HSE06+BSE predicts that RbLiGeF6 (P312, #149) has an Eb^exc of the direct-exciton ground state of 3.180 eV, an optical gap (lowest bright exciton) of 6.460 eV and a n(589 nm) with excitonic effects of 1.448.